First-principles data

DFT (r2SCAN) gives diffusion of Mo through the fcc Rh lattice (remark: this method missed its lab check) a diffusion barrier of the Mo_RhV_Rh pair of 2.20 eV.